We ran DFT-LDA on Sb substituting for Te in K2TeS3 in P21/c (1 out of 4) and found that its theoretical width of the largest electronic gap close to EF is 1.506 eV and its theoretical gap between the highest occupied and lowest unoccupied levels is 0.150 eV.
We ran rev-vdW-DF2 on Rb4KI5 (rubidium potassium iodide) in Immm and found that its theoretical width of the largest electronic gap close to EF is 3.619 eV and its theoretical gap between the highest occupied and lowest unoccupied levels is 3.619 eV.
When In substituting for Ti in Ba2TiO4 (barium titanium oxide) in P21/c (1 out of 4) is calculated with hybrid DFT (HSE06), the theoretical width of the largest electronic gap close to EF is 2.635 eV, the theoretical gap between the highest occupied and lowest unoccupied levels is 2.281 eV, the total magnetization of the cell is 1 μ_B and the largest atomic spin magnetic moment is 0.553 μ_B.
We ran v2-sregTM on a (001) slab of Nb2Al3 intermetallic in C2/m (film 14.3 angstroms in thickness) and found that its E_vac − EF is 3.45 eV.
We ran DFT (r2SCAN) on neutral antisite Ga on the Au sublattice (11-fold site) in Au8Ga2Sb (gold gallium antimonide) in P-1 (33-atom simulation cell, with respect to the elemental phases) and found that its formation energy E_f is 0.10 eV.
When neutral interstitial H in Au3InSnBi intermetallic in R3 (periodic cell with 24 atoms) is calculated with DFT (PBEsol), the greatest distance moved by any host atom is 0.167 Å.
We ran MACE-MPA-0 (machine-learned potential) on Ge substituting for In in HfIn2 intermetallic in P4/mmm (1 out of 16) and found that its ΔE_sub is -0.19 eV.
When a slab model of the (10-10) surface of Y2RhGa3 intermetallic (thickness ≈ 14 Å, indices referred to the ordered cell, In substituted for the outermost Ga) is calculated with hybrid DFT (HSE06), the theoretical band gap is 0.00 eV.
We ran DFT (PBEsol) on Pd substituting for Cu in Ti3WCu2 intermetallic in P4/mmm (dopant: Pd, 12.5%) and found that its density of states N(E) averaged over approximately EF ± 0.4 eV is 1.092 states/eV per atom.
We ran DFT-LDA on neutral antisite Y on the Sc sublattice (site 2 of 2) in YSc3Al2N6 (yttrium scandium aluminum nitride) in C2/m (36-atom simulation cell, with respect to the elemental phases) (remark: doubtful: it includes the strain energy of another functional's geometry) and found that its formation energy E_f is 0.62 eV.
When Cs2NiCl5 in I4mm is calculated with DFT (PBEsol), the cell volume per atom is 31.5 Å³/atom.
We ran DFT (r2SCAN) on spinel MnNi2O4 and found that its cell volume per atom is 10.0 Å³/atom.
We ran DFT (PBEsol) on a (110) slab of Mn3Au4 intermetallic in I4/mmm (film 9.3 angstroms in thickness) (remark: not the ground state) and found that its E_vac − EF is 4.81 eV.
We ran hybrid DFT (HSE06) on UPtIn intermetallic in P-62m and found that its theoretical band gap is 0.00 eV.
When Sc3Ga intermetallic in Pm-3m is calculated with SevenNet-l3i5 (machine-learned potential), the arithmetic mean of the Voigt and Reuss shear moduli is 21.71 GPa, the Young's modulus E in the Hill approximation is 58.99 GPa, the C11 is 90.90 GPa, the C12 is 58.77 GPa, the C44 is 26.56 GPa and the ν_VRH is 0.358.
When Li substituting for Cu in delafossite YCuO2 in R-3m (1 out of 13) is calculated with DFT (PBEsol), the theoretical width of the largest electronic gap close to EF is 2.660 eV and the theoretical gap between the highest occupied and lowest unoccupied levels is 2.660 eV. Experiment gives undoped YCuO2 (phase not stated) an optical gap of 3.5 eV.
We ran DFT (r2SCAN) on a neutral N interstitial in LaNi6Ge4 in P-6m2 (33-atom cell) and found that its density of states N(E) averaged over approximately EF ± 0.4 eV is 0.542 states/eV per atom.
When VPtS2Se2 in C2/m is calculated with rVV10, the density of states N(E) averaged over approximately EF ± 0.4 eV is 0.474 states/eV per atom, the spin polarization P close to the Fermi level is 33.06 %, the arithmetic mean of the Voigt and Reuss shear moduli is 26.21 GPa, the Young's modulus E in the Hill approximation is 66.87 GPa, the largest atomic spin magnetic moment is 1.097 μ_B and the ν_VRH is 0.276.
We ran r2SCAN+rVV10 on a neutral Li interstitial in NiTeO4 in Imma (24-atom cell, from the pure elements) (remark: not the ground state; doubtful: it includes the strain energy of another functional's geometry) and found that its formation energy E_f is -3.00 eV.
We ran MS0 on a (10-10) slab of K2NaBi intermetallic in P63/mmc (film 9.8 angstroms in thickness) (remark: doubtful: it includes the strain energy of another functional's geometry) and found that its surface energy σ is 0.44 J/m^2.
We ran PBEsol+SOC on a (101) slab of PuIn intermetallic in P4/mmm (film 10.5 angstroms in thickness) (remark: doubtful: the cells may be in different spin or electronic states, so their differences needn't come from the stated change) and found that its net magnetic moment μ is 2.67 μB/atom.
We ran DFT (PBEsol) on a (100) slab of RhPd3 intermetallic in I4/mmm (film 3.9 angstroms in thickness) and found that its E_vac − EF is 5.25 eV.
When a (101) slab of La4RhPd intermetallic in P4/mcc (film 7.1 angstroms in thickness) is calculated with DFT (PBEsol), the surface energy σ is 0.88 J/m^2.
When Sn substituting for Al in TaCo2Al intermetallic in Fm-3m (1 out of 8) is calculated with DFT (PBEsol), the density of states N(E) averaged over approximately EF ± 0.4 eV is 0.591 states/eV per atom, the spin polarization P close to the Fermi level is -18.00 %, the total magnetization of the cell is 15.87 μ_B and the largest atomic spin magnetic moment is 1.004 μ_B.
When neutral antisite Ni on the Ti sublattice in Ti2MoNi9 intermetallic in P4/mmm (48-atom simulation cell, with respect to the elemental phases) is calculated with DFT-LDA (remark: doubtful: it includes the strain energy of another functional's geometry), the formation energy E_f is 1.04 eV.
When BaPb4TeS4 in Imm2 is calculated with hybrid DFT (HSE06), the volumetric mass density is 6.901 g/cm3, the nearest-neighbor distance averaged over all atoms is 3.001 Å, the lattice parameter a is 4.342 Å, the cell length b is 6.202 Å, the unit-cell parameter c is 21.83 Å and the average nearest-neighbor distance around Te (CN = 6) is 3.176 Å.
We ran mBEEF on the neutral Ir vacancy in Fe3Ir intermetallic in Fm-3m (periodic cell with 32 atoms) and found that its density of states N(E) averaged over approximately EF ± 0.4 eV is 0.664 states/eV per atom, its spin polarization P close to the Fermi level is -28.97 %, its total magnetization of the cell is 74.77 μ_B and its largest atomic spin magnetic moment is 3.093 μ_B.
When MnFeCoPd intermetallic in P4mm is calculated with GAM, the density of states N(E) averaged over approximately EF ± 0.2 eV is 0.899 states/eV per atom, the avg. Fermi velocity vF is 2.526 10⁵ m/s, the spin polarization P close to the Fermi level is -68.70 % and the largest atomic spin magnetic moment is 3.538 μ_B.
We ran hybrid DFT (HSE06) on Zn substituting for Mg in Mg2Hf2Ti intermetallic in I4/mmm (1 out of 10) and found that its density of states N(E) averaged over approximately EF ± 0.4 eV is 0.575 states/eV per atom.
We ran PBEsol+U on Ce substituting for La in Mg2LaNbN4 in Pmn21 (1 in 4) and found that its total magnetization of the cell is 0.988 μ_B and its largest atomic spin magnetic moment is 0.760 μ_B.
We ran r2SCAN+SOC on Cs2TcBr6 (cesium technetium bromide) in Fm-3m and found that its density of states N(E) averaged over approximately EF ± 0.2 eV is 1.322 states/eV per atom.
We ran rMS-RPBEl on BaPt2GeBi in P21/m and found that its theoretical band gap is 0.00 eV.